First-principles data

1. Ag7PSe6 argyrodite: r2SCAN electrons per atom (filled shells, Ag 4d) 9.8, band centre from the valence band top (filled shells, Ag 4d) -3.44 eV, electrons per atom (filled shells, P 3p) 2.9, electrons per atom (filled shells, Se 4p) 4.7, band centre from the valence band top (filled shells, Se 4p) -2.90 eV
2. barysilite Pb8MnSi6O21: r2SCAN+U electrons per atom (filled shells, Pb 6s) 1.8, band centre from the valence band top (filled shells, Pb 6s) -5.91 eV, electrons per atom (filled shells, Pb 6p) 1.0, band centre from the valence band top (filled shells, Pb 6p) -3.60 eV, electrons per atom (filled shells, Mn 3d) 5.2, band centre from the valence band top (filled shells, Mn 3d) -1.92 eV
3. La12InSi6 (space group Im-3): r2SCAN electrons per atom (filled shells, In 5p) 2.6, band centre from the Fermi level (filled shells, In 5p) -0.94 eV, electrons per atom (filled shells, Si 3p) 2.8, band centre from the Fermi level (filled shells, Si 3p) -2.26 eV
4. Y2Ir2Al3 (space group C2/m): r2SCAN electrons per atom (filled shells, Y 4d) 2.0, band centre from the Fermi level (filled shells, Y 4d) -2.57 eV, electrons per atom (filled shells, Ir 5d) 8.2, band centre from the Fermi level (filled shells, Ir 5d) -3.01 eV, electrons per atom (filled shells, Al 3p) 2.2, band centre from the Fermi level (filled shells, Al 3p) -3.32 eV
5. Ag4Cu3F10 (space group Immm): r2SCAN+U electrons per atom (filled shells, Ag 4d) 10, band centre from the valence band top (filled shells, Ag 4d) -1.07 eV, electrons per atom (filled shells, Cu 3d) 9.1, band centre from the valence band top (filled shells, Cu 3d) -3.61 eV, electrons per atom (filled shells, F 2p) 5.7, band centre from the valence band top (filled shells, F 2p) -3.88 eV
6. SrAg2MgF6 (space group P21/c): r2SCAN electrons per atom (filled shells, Ag 4d) 10, band centre from the valence band top (filled shells, Ag 4d) -0.74 eV, electrons per atom (filled shells, F 2p) 5.8, band centre from the valence band top (filled shells, F 2p) -3.38 eV
7. Mg4TiPt5 (space group P4/mmm): r2SCAN electrons per atom (filled shells, Ti 3d) 2.8, band centre from the Fermi level (filled shells, Ti 3d) -2.47 eV, electrons per atom (filled shells, Pt 5d) 9.3, band centre from the Fermi level (filled shells, Pt 5d) -3.52 eV
8. PuCo2Si2 (space group I4/mmm): r2SCAN electrons per atom (filled shells, Si 3p) 2.7, band centre from the Fermi level (filled shells, Si 3p) -3.54 eV
9. MnRh6Sn (space group P4/mmm): r2SCAN electrons per atom (filled shells, Sn 5p) 2.6, band centre from the Fermi level (filled shells, Sn 5p) -4.41 eV
10. Pu2H2IBr3 (space group P3m1): r2SCAN+rVV10 electrons per atom (filled shells, Pu 6d) 2.1, electrons per atom (filled shells, Pu 5f) 5.3, band centre from the valence band top (filled shells, Pu 5f) -0.92 eV, electrons per atom (filled shells, H 1s) 1.0, band centre from the valence band top (filled shells, H 1s) -3.53 eV, electrons per atom (filled shells, I 5p) 5.1
11. La2Ge2Se (space group R-3m): r2SCAN+rVV10 electrons per atom (filled shells, Se 4p) 4.5, band centre from the Fermi level (filled shells, Se 4p) -4.16 eV
12. ZnFeF5·2H2O (space group Imma): r2SCAN+U electrons per atom (filled shells, H 1s) 0.3, band centre from the valence band top (filled shells, H 1s) -6.51 eV, electrons per atom (filled shells, F 2p) 5.7, band centre from the valence band top (filled shells, F 2p) -2.81 eV
13. La6Al2Sn (space group Immm): r2SCAN electrons per atom (filled shells, Sn 5s) 1.4, band centre from the Fermi level (filled shells, Sn 5s) -7.08 eV, electrons per atom (filled shells, Sn 5p) 3.0, band centre from the Fermi level (filled shells, Sn 5p) -1.78 eV
14. Sc2TiRh5B2 (space group P4/mbm): r2SCAN electrons per atom (filled shells, B 2p) 2.5, band centre from the Fermi level (filled shells, B 2p) -4.65 eV
15. PdPtAu4 (space group Amm2): r2SCAN electrons per atom (filled shells, Pd 4d) 9.5, band centre from the Fermi level (filled shells, Pd 4d) -1.98 eV, electrons per atom (filled shells, Pt 5d) 9.2, band centre from the Fermi level (filled shells, Pt 5d) -2.38 eV, electrons per atom (filled shells, Au 5d) 9.7, band centre from the Fermi level (filled shells, Au 5d) -4.11 eV
16. SrIrAuGa2 (space group P4/nmm): r2SCAN electrons per atom (filled shells, Ga 4p) 2.3, band centre from the Fermi level (filled shells, Ga 4p) -3.22 eV
17. BiAl2BO6 (space group C2/c): r2SCAN electrons per atom (filled shells, Bi 6s) 1.9, band centre from the valence band top (filled shells, Bi 6s) -7.71 eV, electrons per atom (filled shells, Bi 6p) 1.2, band centre from the valence band top (filled shells, Bi 6p) -3.49 eV, electrons per atom (filled shells, Al 3p) 0.7, band centre from the valence band top (filled shells, Al 3p) -3.87 eV
18. C16H9BCl4F2N2O (space group P-1): r2SCAN+rVV10 electrons per atom (filled shells, F 2p) 5.5, band centre from the valence band top (filled shells, F 2p) -5.04 eV
19. ScRu2 (space group P63/mmc): r2SCAN electrons per atom (filled shells, Sc 3d) 1.7, band centre from the Fermi level (filled shells, Sc 3d) -2.12 eV, electrons per atom (filled shells, Ru 4d) 7.3, band centre from the Fermi level (filled shells, Ru 4d) -2.82 eV
20. rock-salt TlCl (space group Fm-3m): r2SCAN+rVV10 electrons per atom (filled shells, Tl 6s) 1.9, band centre from the valence band top (filled shells, Tl 6s) -3.63 eV, electrons per atom (filled shells, Tl 6p) 0.7, electrons per atom (filled shells, Cl 3p) 5.4, band centre from the valence band top (filled shells, Cl 3p) -2.31 eV
21. GaCrV3Se8 (space group R3m): r2SCAN electrons per atom (filled shells, Ga 4s) 1.1, band centre from the valence band top (filled shells, Ga 4s) -7.75 eV, electrons per atom (filled shells, Ga 4p) 1.7, electrons per atom (filled shells, Cr 3d) 4.8, band centre from the valence band top (filled shells, Cr 3d) -2.21 eV, electrons per atom (filled shells, V 3d) 3.7
22. Hf4Zr4In3 (space group Immm): r2SCAN electrons per atom (filled shells, In 5p) 2.4, band centre from the Fermi level (filled shells, In 5p) -2.45 eV
23. CaIr2GaAs (space group P4/nmm): r2SCAN electrons per atom (filled shells, Ir 5d) 8.1, band centre from the Fermi level (filled shells, Ir 5d) -3.11 eV, electrons per atom (filled shells, Ga 4s) 1.2, band centre from the Fermi level (filled shells, Ga 4s) -7.07 eV, electrons per atom (filled shells, Ga 4p) 2.2, band centre from the Fermi level (filled shells, Ga 4p) -3.89 eV
24. BaMgPd2Zn2 (space group P-3m1): r2SCAN electrons per atom (filled shells, Ba 5p) 6.0, band centre from the Fermi level (filled shells, Ba 5p) -13.75 eV, electrons per atom (filled shells, Pd 4d) 9.7, band centre from the Fermi level (filled shells, Pd 4d) -2.97 eV, electrons per atom (filled shells, Zn 3d) 10, band centre from the Fermi level (filled shells, Zn 3d) -7.28 eV